Computed values

## Ta3CrRu4 in Im-3m, on the lattice of V3CrRu4
DFT (r2SCAN) results
density of states within about 0.2 eV of the Fermi energy: 0.541 states/eV per atom
spin polarisation in the vicinity of the Fermi level: 49.40 %
maximum site-projected spin moment: 3.158 μ_B

## La₂Zn₂GeSn in P6̄m2
SCAN+rVV10 results
density of states within about 0.2 eV of the Fermi energy: 0.613 states/eV per atom

## tetragonal Ni₂BaP₄
DFT-LDA results
density of states within about 0.2 eV of the Fermi energy: 0.409 states/eV per atom

## Cu2VTeS3 in Cm, +1.5% biaxial strain in the (001) plane, other dimensions held
r2SCAN+D3(BJ) results
density of states within about 0.2 eV of the Fermi energy: 0.554 states/eV per atom
energy difference ΔE with respect to the unstrained lattice: 3.051 meV/atom
⟨σ∥⟩ (tension positive): 1.457 GPa

## TaTi₂S₅Se in P3m1, under 1.5 GPa
r2SCAN+D3(BJ) results
density of states within about 0.2 eV of the Fermi energy: 0.311 states/eV per atom

## Au₃ZnAl₂ intermetallic in P4/mmm, constrained to the Ni₃ZnAl₂ lattice
r2SCAN+rVV10 results
density of states within about 0.2 eV of the Fermi energy: 0.175 states/eV per atom

## CuAsS in Pmn2₁, constrained to the NiAsS lattice
HSE03+SOC results
density of states within about 0.2 eV of the Fermi energy: 0.298 states/eV per atom

## BaMgHg₂Al₂ intermetallic in P3̄m1, constrained to the BaMgAu₂Al₂ lattice
DFT-LDA results
density of states within about 0.2 eV of the Fermi energy: 0.417 states/eV per atom

## nickel zinc germanide Ni₃Zn₃Ge in R3̄m
HISS results
remark: doubtful
density of states within about 0.2 eV of the Fermi energy: 0.290 states/eV per atom

## HfScCu intermetallic in P4/nmm
hybrid DFT (HSE06) results
density of states within about 0.2 eV of the Fermi energy: 0.738 states/eV per atom

## indium gallium titanium antimonide InGa₃TiSb₅ in R3m, constrained to the InGa₃AlSb₅ lattice
WC results
density of states within about 0.2 eV of the Fermi energy: 0.404 states/eV per atom
spin polarisation in the vicinity of the Fermi level: 94.08 %
maximum site-projected spin moment: 1.013 μ_B

## Li₂MgIn intermetallic in Fm3̄m
DFT-LDA results
density of states within about 0.2 eV of the Fermi energy: 0.292 states/eV per atom
average Fermi velocity: 10.03 10⁵ m/s

## Fe₂Pb₂OS₂F₂ in I4/mmm, under 6 GPa
DFT (r2SCAN) results
density of states within about 0.2 eV of the Fermi energy: 0.225 states/eV per atom

## In₄BaGeSi₂ in P4/mmm, constrained to the BaMg₄GeSi₂ lattice
SG4 results
density of states within about 0.2 eV of the Fermi energy: 0.522 states/eV per atom

## niobium molybdenum silicide NbMoSi₄ in C2/m, under 4.5 GPa
r2SCAN+D3(BJ) results
density of states within about 0.2 eV of the Fermi energy: 0.256 states/eV per atom

## BaAg₂Zn intermetallic in R3̄m
LAK results
density of states within about 0.2 eV of the Fermi energy: 0.490 states/eV per atom
average Fermi velocity: 6.318 10⁵ m/s